Computed values

* AuYGe [P63mc, hexagonal]: RPA@r2SCAN (remark: doubtful: it includes the strain energy of another functional's geometry) formation energy -0.88 eV/atom